Within r2SCAN+rVV10, Zr2CuGe4 (Cmcm) is found to have a net magnetic moment of 0.00 μB per atom.